{"compound": "tetragonal BaCdAsF", "space_group": "P4/nmm, No. 129", "system": "(103) face", "method": "r2SCAN+rVV10", "E_surf [J/m²]": 0.8}
{"compound": "triclinic NaHf5Te10", "space_group": "P-1, No. 2", "system": "(01-1) face, another cut", "method": "r2SCAN+rVV10", "E_surf [J/m²]": 0.2}
{"compound": "PrRhSi2", "space_group": "Cmcm", "system": "(021) surface", "method": "DFT (r2SCAN)", "E_surf [J/m²]": 1.5}
{"compound": "orthorhombic Ba4Cu2Sc2O9", "space_group": "Fmmm, No. 69", "system": "(100) face", "method": "DFT (r2SCAN)", "E_surf [J/m²]": 1.0}
{"compound": "Nb3Ge", "space_group": "P42/n", "system": "(110) surface", "method": "r2SCAN+rVV10", "E_surf [J/m²]": 2.2}
{"compound": "monoclinic Pb2V3O9", "space_group": "Cc, No. 9", "system": "(111) face", "method": "r2SCAN+U", "E_surf [J/m²]": 0.6}
{"compound": "orthorhombic MnCoP2", "space_group": "Pmc21, No. 26", "system": "(102) face", "method": "DFT (r2SCAN)", "E_surf [J/m²]": 1.3}
{"compound": "tetragonal TaMo4Si3", "space_group": "I4/mcm, No. 140", "system": "(112) face", "method": "DFT (r2SCAN)", "E_surf [J/m²]": 2.4}
{"compound": "RhSb2", "space_group": "P21/c", "system": "(001) surface", "method": "DFT (r2SCAN)", "E_surf [J/m²]": 0.9}
{"compound": "Ag2HgSnSe3S", "space_group": "P1", "system": "(011) surface", "method": "r2SCAN+rVV10", "E_surf [J/m²]": 0.4}
{"compound": "tetragonal MnNi7", "space_group": "P4/mmm, No. 123", "system": "(113) face", "method": "DFT (r2SCAN)", "E_surf [J/m²]": 2.3}
{"compound": "tetragonal ScNb2Si2", "space_group": "P4/mbm, No. 127", "system": "(211) face", "method": "DFT (r2SCAN)", "E_surf [J/m²]": 2.2}